Simulation summary

DFT-HSE06 run on Al2Ga2AsPSb2 (Pm, no. 6), neutral Al-on-Sb antisite defect (site 2 of 2), 32-atom host supercell (remark: doubtful) finished: net magnetic moment of the simulation cell (spin only) = 0.007 Bohr magnetons
DFT-r2SCAN run on HfZrGe2O8 (I-4, no. 82), Ga-on-Ge substitution (site 2 of 2), sublattice concentration 1/4 finished: net magnetic moment of the simulation cell (spin only) = 1 Bohr magnetons, maximum spin magnetic moment on a single atom = 0.114 Bohr magnetons
DFT-PBE run on Pb2HfTiO6 (P4mm, no. 99), Sb-on-Pb substitution, sublattice concentration 1/8 (remark: doubtful: the moment doesn't fit the electron count, so bands are partly filled on this k-mesh) finished: net magnetic moment of the simulation cell (spin only) = 0.704 Bohr magnetons, maximum spin magnetic moment on a single atom = 0.122 Bohr magnetons
DFT-r2SCAN run on Sc5AlN6 (P2/m, no. 10), neutral Sc vacancy (site 2 of 3), 24-atom host supercell (remark: doubtful: the moment doesn't fit the electron count, so bands are partly filled on this k-mesh) finished: net magnetic moment of the simulation cell (spin only) = 1.929 Bohr magnetons, maximum spin magnetic moment on a single atom = 0.441 Bohr magnetons
DFT-r2SCAN run on Ge3Si3N8 (P-6, no. 174), C-on-N substitution (next to 1 Ge and 2 Si), sublattice concentration 1/24 finished: net magnetic moment of the simulation cell (spin only) = 1 Bohr magnetons, maximum spin magnetic moment on a single atom = 0.428 Bohr magnetons
DFT-PBEsol run on Al2BN3, neutral N vacancy in a sheet, 24-atom host supercell finished: net magnetic moment of the simulation cell (spin only) = 1 Bohr magnetons, maximum spin magnetic moment on a single atom = 0.072 Bohr magnetons
DFT-HSE06 run on GaAlP2 (R3m, no. 160), Hg-on-Al substitution (site 2 of 2), sublattice concentration 1/8 (remark: doubtful) finished: net magnetic moment of the simulation cell (spin only) = 0.000 Bohr magnetons, maximum spin magnetic moment on a single atom = 0.000 Bohr magnetons
DFT-PBEsol run on P (phosphorus), Si on a lattice site in a sheet, sublattice concentration 1/32 finished: net magnetic moment of the simulation cell (spin only) = 1 Bohr magnetons, maximum spin magnetic moment on a single atom = 0.195 Bohr magnetons
DFT-PBE run on zinc blende ZnS, Ag-on-Zn substitution, x_Ag = 25% (remark: doubtful) finished: net magnetic moment of the simulation cell (spin only) = 0.312 Bohr magnetons, maximum spin magnetic moment on a single atom = 0.065 Bohr magnetons
PBE+D3 run on SiSeS (Pban, no. 50), As-on-Se substitution, sublattice concentration 1/16 finished: net magnetic moment of the simulation cell (spin only) = 1 Bohr magnetons, maximum spin magnetic moment on a single atom = 0.310 Bohr magnetons
revPBE run on Ag (Fm-3m), Mn substituting for Ag, 1 in 27 finished: net magnetic moment of the simulation cell (spin only) = 4.77 Bohr magnetons, maximum spin magnetic moment on a single atom = 4.235 Bohr magnetons
DFT-PBEsol run on Ga5AlN6 (Cm, no. 8), neutral Ga vacancy (site 2 of 5), 36-atom host supercell (remark: doubtful) finished: net magnetic moment of the simulation cell (spin only) = 3 Bohr magnetons
DFT (LDA) run on MgAl2SiO6 (P-3m1), neutral Mg-on-Si antisite, 40-atom cell (remark: doubtful: the moment doesn't fit the electron count, so bands are partly filled on this k-mesh) finished: net magnetic moment of the simulation cell (spin only) = 1.351 Bohr magnetons, maximum spin magnetic moment on a single atom = 0.173 Bohr magnetons
DFT-r2SCAN run on Ba4Zr3SnO12 (P4/mmm), neutral O vacancy (site 2 of 5), 40-atom cell (remark: doubtful) finished: net magnetic moment of the simulation cell (spin only) = 0.125 Bohr magnetons, maximum spin magnetic moment on a single atom = 0.011 Bohr magnetons
AM05 run on La2TaNbO8 (P2, no. 3), neutral La vacancy (site 2 of 2), 24-atom host supercell finished: net magnetic moment of the simulation cell (spin only) = 3 Bohr magnetons, maximum spin magnetic moment on a single atom = 0.468 Bohr magnetons
DFT-PBEsol run on GaAlN2 (P3m1, no. 156), neutral Ga vacancy (site 3 of 3), 48-atom host supercell finished: net magnetic moment of the simulation cell (spin only) = 2.979 Bohr magnetons, maximum spin magnetic moment on a single atom = 0.249 Bohr magnetons
WC run on Zn2SiO4 (zinc silicate) (I-42d, no. 122), neutral H interstitial, 28-atom host supercell (remark: doubtful) finished: net magnetic moment of the simulation cell (spin only) = 0.000 Bohr magnetons, maximum spin magnetic moment on a single atom = 0.000 Bohr magnetons
vdW-DF-cx run on Sb2S3 (antimony trisulfide) (C2/m, no. 12), Br-on-S substitution (3-fold site), sublattice concentration 1/18 (remark: doubtful) finished: net magnetic moment of the simulation cell (spin only) = 0.385 Bohr magnetons, maximum spin magnetic moment on a single atom = 0.140 Bohr magnetons
DFT-r2SCAN run on MgO (Fm-3m), neutral F interstitial, 54-atom cell finished: net magnetic moment of the simulation cell (spin only) = 1 Bohr magnetons, maximum spin magnetic moment on a single atom = 0.636 Bohr magnetons
DFT-PBEsol run on B20 cobalt monogermanide (P213, no. 198), neutral Ge vacancy, 32-atom host supercell (remark: doubtful: the moment doesn't fit the electron count, so bands are partly filled on this k-mesh) finished: net magnetic moment of the simulation cell (spin only) = 4.417 Bohr magnetons, maximum spin magnetic moment on a single atom = 0.488 Bohr magnetons
DFT-PBEsol run on GaAl5P3As3 (P3m1, no. 156), Zn-on-Al substitution (site 3 of 5), sublattice concentration 1/20 (remark: doubtful: the moment doesn't fit the electron count, so bands are partly filled on this k-mesh) finished: net magnetic moment of the simulation cell (spin only) = 0.555 Bohr magnetons, maximum spin magnetic moment on a single atom = 0.055 Bohr magnetons
r²SCAN+D3(BJ) run on Mg3Sb2 (magnesium antimonide) (C2/m, no. 12), neutral Mg vacancy (6-fold site), (10-10)-oriented, in-plane biaxial strain of -2%, supercell size 30 atoms (remark: doubtful) finished: net magnetic moment of the simulation cell (spin only) = 0.451 Bohr magnetons, maximum spin magnetic moment on a single atom = 0.039 Bohr magnetons
DFT (LDA) run on Pb5S3Se2 (C2/m, no. 12), neutral Pb vacancy (site 2 of 3), 30-atom host supercell finished: net magnetic moment of the simulation cell (spin only) = 0.000 Bohr magnetons, maximum spin magnetic moment on a single atom = 0.000 Bohr magnetons
DFT-PBE run on InAl3As4 (P-4m2, no. 115), neutral Al-on-As antisite defect (next to 2 Al and 2 In), 32-atom host supercell (remark: doubtful: the moment doesn't fit the electron count, so bands are partly filled on this k-mesh) finished: net magnetic moment of the simulation cell (spin only) = 0.570 Bohr magnetons, maximum spin magnetic moment on a single atom = 0.038 Bohr magnetons
HSE06+D3(BJ) run on CdHgSTe (Pmm2, no. 25), Au-on-Cd substitution, biaxial ε∥ = +2% on (001) ≡ {001}_tet, 12.5% Au finished: net magnetic moment of the simulation cell (spin only) = 1.005 Bohr magnetons, maximum spin magnetic moment on a single atom = 0.177 Bohr magnetons
DFT-PBE run on Ag3Cu5O4 (P2/m), neutral Ag vacancy (site 2 of 3), 24-atom cell (remark: doubtful) finished: net magnetic moment of the simulation cell (spin only) = 0.336 Bohr magnetons, maximum spin magnetic moment on a single atom = 0.027 Bohr magnetons
PBE+D3 run on MgZnO2 (Pm, no. 6), N-on-O substitution (site 6 of 8), x_N = 12.5% finished: net magnetic moment of the simulation cell (spin only) = 1 Bohr magnetons, maximum spin magnetic moment on a single atom = 0.718 Bohr magnetons
PBEsol+D3 run on Zn3S2Se (R3, no. 146), Bi-on-Zn substitution (site 2 of 4), sublattice concentration 1/12 finished: net magnetic moment of the simulation cell (spin only) = 0.966 Bohr magnetons, maximum spin magnetic moment on a single atom = 0.461 Bohr magnetons
DFT-PBE run on BiSbTe3, As substituting for Te (next to 2 Bi and 4 Sb) in a sheet, 8.33% As (remark: doubtful: the moment doesn't fit the electron count, so bands are partly filled on this k-mesh) finished: net magnetic moment of the simulation cell (spin only) = 0.774 Bohr magnetons, maximum spin magnetic moment on a single atom = 0.109 Bohr magnetons
DFT-PBE run on BaSrTiZrO6 (F-43m, no. 216), Bi-on-Ti substitution, sublattice concentration 1/4 (remark: doubtful) finished: net magnetic moment of the simulation cell (spin only) = 0.408 Bohr magnetons, maximum spin magnetic moment on a single atom = 0.157 Bohr magnetons
DFT-r2SCAN run on molybdenum trioxide-II (P21/m, no. 11), F-on-O substitution (site 2 of 3), x_F = 4.17% (remark: doubtful: the moment doesn't fit the electron count, so bands are partly filled on this k-mesh) finished: net magnetic moment of the simulation cell (spin only) = 0.556 Bohr magnetons, maximum spin magnetic moment on a single atom = 0.062 Bohr magnetons
r²SCAN+rVV10 run on HfZrS2Se2 (P3m1, no. 156), As-on-S substitution (next to 3 Hf), sublattice concentration 1/8 (remark: doubtful) finished: net magnetic moment of the simulation cell (spin only) = 0.312 Bohr magnetons, maximum spin magnetic moment on a single atom = 0.068 Bohr magnetons